DFT results

formula & space group & case & method & remark & result \\
\hline
monoclinic ZrO2 & P21/c & N on O's site next to Ta on Zr's site, charge +1, spin 1/2, on the O site with 3 Zr at a mean 2.09 Å, about C1 symmetry & PBEsol on HSE06 geometries & this charge is never the stable one & total nitrogen spin population 0.74 electrons; total oxygen spin population 0.27 electrons; total tantalum spin population -0.01 electrons; total zirconium spin population 0.00 electrons \\
Ga vacancy (V_Ga) near the heterojunction of pseudomorphic Al₀.₅Ga₀.₅N with GaN(0001) & - & 1.0 Å deep in GaN from interface 1, the Ga-polar (0001) face of GaN in contact with Al₀.₅Ga₀.₅N, 4-fold N coordinated & HISS & one site in one model; the same calculation in HSE06 missed its lab check & E(0/-1) − E_V, with E_V of GaN 1.78 eV; E(-1/-2) − E_V, with E_V of GaN 2.28 eV; E(-2/-3) − E_V, with E_V of GaN 2.71 eV \\
dissociation of adsorbed CH₂CHNH₂ into adsorbed CHCHNH₂ and H on the Co/Si-terminated CoSi₂(110) surface & - & - & harmonic transition-state theory on optB88-vdW//rev-vdW-DF2 & the same calculation in rev-vdW-DF2 missed its lab check on barriers & 200 °C forward rate constant, log10(k/s⁻¹) 3.0; 300 °C forward rate constant, log10(k/s⁻¹) 4.7; 400 °C forward rate constant, log10(k/s⁻¹) 5.9; 300 °C reverse rate constant per site at unit coverages, log10(k/s⁻¹) 5.8; log₁₀ of the surface reaction probability per collision from the gas phase at 300 °C -0.8 \\
beta-gallium sesquioxide & No. 12 & (Al_Ga–Be_Ga) defect complex, charge +1, spin 1, on the Ga site with 4 O at a mean 1.84 Å and the Ga site with 6 O at a mean 2.00 Å, about C1 symmetry, nucleus: Ga with 4 O at 1.81 to 1.93 Å, 3.37 Å from the atom with the most spin & PBEsol on HSE06 geometries & - & atomic spin population (Voronoi partitioning) -0.004 electrons \\
single interstitial Mo atom in a-ZrO₂ & - & average of the lowest-energy sites of the cells & PBEsol on r2SCAN geometries & not checked against measurements; a learned potential made the glass; charge or spin leaves the guest in some cells & charge-state transition level (+3/+2) referenced to the VBM 2.62 eV \\
amorphous indium-zinc oxide (1:5 In:Zn) & - & O atom (bonded to 2 In and 2 Zn at 1.98 to 2.23 Å), defect-free, melt-quenched sample 3 & HSE06 on r2SCAN geometries & such values missed their lab check; a learned potential made the glass & electric quadrupole coupling constant C_Q of the O-17 nucleus 2.59 MHz \\
Ag solute occupying a host-atom site in the Σ5 (210)/[001] symmetric tilt GB of fcc Cu & - & 1 Ag atom per 0.14 nm² of GB, loaded normal to the GB at 0 K, lateral dimensions fixed, 30-site bicrystal, minimum width 3.6 Å, GB spacing 12 Å, strain relative to the clean bicrystal length, tension positive & RPBE & - & normal stress at 18% strain 11.3 GPa \\
amorphous indium-gallium oxide (2:1 In:Ga) & - & In atom (bonded to 5 O at 2.04 to 2.18 Å), defect-free, melt-quenched sample 3 & DFT-r2SCAN & such values missed their lab check, which had only other elements; a learned potential made the glass & ¹¹⁵In quadrupole coupling C_Q (eQV_zz/h) 251 MHz; electric-field-gradient (EFG) asymmetry η 0.32 \\
GaN(0001), with three Cl for every four top Ga atoms & - & one impact of a neutral 25 eV Ar atom, incident along the normal, on a line that passes 1.42 Å from Cl 1.8 Å above the top and 0.16 Å from Ga 0.1 Å below the top, slab at 0 K & r2SCAN+rVV10 on r2SCAN geometries & not checked against measurements; one trajectory, not a mean; too near zero to tell its sign & lasting change in total energy on going from the undisturbed target and free incident particle to the relaxed target plus any departed particles at rest 0.10 eV \\
titanium disilicide & No. 63 & Ga diffusing by the vacancy mechanism, replacing silicon, paired with a silicon vacancy, axes a < c < b, rich limits from the pure elements or spontaneous vacancy formation, competing compounds not considered & DFT-r2SCAN & this method missed its lab check; diffusion in real samples may be far faster & activation energy for diffusion including vacancy formation in the titanium-rich limit 0.94 eV; activation energy for diffusion including vacancy formation in the silicon-rich limit 1.65 eV \\
Mn substituting for Si at the tetragonal MoSi₂(110)/N-terminated TiN(111) coincidence interface & - & area per solute 0.71 nm², supercell with 4:9 surface cells, rotation angle 0.1°, in-plane strains in TiN of 0.9% and 0.6% & DFT-r2SCAN & this method missed its lab check; an idealized interface, with no sites tried inside the TiN; the host has moments that may be an artifact; the fracture surfaces are metastable & free-surface minus interface segregation energy per solute atom (Rice-Wang, negative = embrittling), with the solute on the MoSi₂ fracture surface 0.10 eV; solute effect on work of separation, ΔW_sep per unit area, solute on the MoSi₂ cleavage surface 0.02 J/m2 \\
tantalum disilicide & No. 180 & Os diffusing by the vacancy mechanism, substitutional on the Ta site, paired with a Ta vacancy, chemical potentials limited by the elemental phases or spontaneous vacancy formation, competing compounds neglected & optB86b-vdW on r2SCAN geometries & the same calculation in r2SCAN missed its lab check; an upper bound; diffusion in real samples may be far faster & activation energy for diffusion including vacancy formation in the tantalum-rich limit 8.43 eV; activation energy for diffusion including vacancy formation in the silicon-rich limit 7.07 eV \\
cobalt metal & No. 225 & silver as a solute on the (111) face, Ag_ad bound to the close-packed B-step with a triangular microfacet, one adatom per 7.3 Å step length, non-reconstructed (332) vicinal slab, 11.3 Å terraces & r2SCAN+rVV10 on rescaled PBEsol geometries & - & magnetic moment on the Ag atom 0.0 μ_B \\
tetragonal SrTiO3 & I4/mcm & vacancy of Sr next to interstitial H, charge -1, Cs symmetry, local vibrational mode: the highest of 2, mainly a stretch of O-H & PBEsol at r2SCAN's lattice & the perfect host has unstable modes in r2SCAN & harm. freq. 3611 cm-1 \\
rhombohedral lanthanum aluminium oxide & - & Y_Al & DFT-HSE06 & - & emission FWHM at room temperature for electron capture in charge state +1 0.74 eV \\
AsH3 adsorbed on a free monolayer of WSe2 & - & coverage 0.66 per nm², intact & ωB97M-V//r2SCAN+rVV10 & not checked against measurements & adsorption energy E_ads (negative = exothermic) -0.23 eV \\
oxygen vacancy near the SiO₂/Si(111) interface & - & site in the amorphous SiO₂ film, 2.2 Å off interface 2, CN = 2 (Si) & TASK & one site in one model; the carrier is trapped on other atoms nearby; its rebonding leaves an atom further out short of a bond; the same calculation in HSE06 missed its lab check & effective electron correlation energy, U_eff, of the defect in charge state +1 -1.03 eV \\
cubic BAs & F-43m & vacancy of As, net spin 0 μB at charge +1 and 1 μB at charge 0 & DFT-r2SCAN & the same atoms are lower as another defect; such values missed their lab check & emission FWHM at 0 K for electron capture in charge state +1 0.09 eV; luminescence band width at 0 K for capture of a hole by the defect with charge 0 0.10 eV \\
the transition state of the gas-phase protolysis IrCl(CO)3 + H2O2 → Ir(OOH)(CO)3 + HCl & - & singlet path & ωB97X-D3(BJ) & - & r(H–Cl) for the bond being formed 1.80 Å; Mayer bond index for the forming H-Cl bond 0.34 \\
interstitial Si near the interface of HfO2/SiO2 on Si(001) & - & 0.4 Å into the amorphous SiO2 from interface 2, the first interface of SiO2 with HfO2, bonded to 3 O + 1 Si at charge +2, bonded to 3 O + 1 Si at charge 0 & DFT-HSE06 & one site in one model; one charge is only metastable; includes a wider rearrangement of the stack; not converged with the cell's size; this method missed its lab check & E_t − E_v (+2/0), Si 1.49 eV; E_c − E(+2/0), Si -0.36 eV; (+2/0) charge transition level above the VBM of amorphous SiO₂ 5.02 eV; E_C − E_t (+2/0, a-SiO₂) 2.45 eV; (+2/0) charge transition level above the VBM of amorphous HfO₂ 4.69 eV; E_C − E_t (+2/0, a-HfO₂) 0.87 eV \\
aqueous-phase conversion of [Sr(C₅H₇O₂)(H₂O)₆]⁺ to [Sr(C₅H₇O₂)(OH)(H₂O)₅] with release of H⁺ & - & ligand, in any protonation state: acetylacetonate & ωB97M-V/C-PCM//B3LYP-D4 with no outer waters and a literature proton hydration energy & the same calculation in ωB97M-V/SMD missed its lab check & dissociation constant (pKa, 25 °C) 17.7 \\
the reaction RhH(CO)4* → Rh(CO)4* + H* on Rh(111) & - & - & RPBE//rev-vdW-DF2 & it probably has a faster way to split & E_a,app (from the gas-phase reactant) -1.95 eV \\
the reaction Cu(P(CH3)3)(Cp)* → Cu(P(CH3)3)* + (Cp)* on Al-terminated θ-CuAl2(001) precovered with 16.4 H per nm² & - & 1.83 nm² cell & harmonic transition-state theory on r2SCAN+rVV10//rev-vdW-DF2 & the same calculation in rev-vdW-DF2 missed its lab check on clean surfaces' barriers; the surface itself rearranges; the layer rearranges into a higher form than its reference, and a lower one may exist; the saddle has no imaginary mode on a rigid slab; may include a further rebuilding of the surface; may be too fast, as any rise to the separated fragments isn't counted & 200 °C forward rate constant, log10(k/s⁻¹) 12.1; 300 °C forward rate constant, log10(k/s⁻¹) 12.6; 400 °C forward rate constant, log10(k/s⁻¹) 12.9 \\
GeH(GeH₃)(OH)-GeH₃ + H₂SO₅ reaction in water (Ge–Ge bond oxidation, Ge cluster model) & - & 3 additional explicit water molecules, 1 M preassociated etchant, stepwise oxidation & LC-ωPBE-D3(BJ)/SMD//B3LYP-D4 & this method missed its lab check; in ωB97M-V/SMD it lies below a neighboring minimum, so is no barrier from that side & Gibbs free energy of the second transition state (H transfer) relative to the separated reactants at 25 °C 15.0 kJ mol⁻¹ \\